DFT results

PBEsol predicts that CsNaMoCl6 (space group P312) (+1.2% biaxial strain in the (0001) plane) has a magnetic moment of 0.2 μB per atom.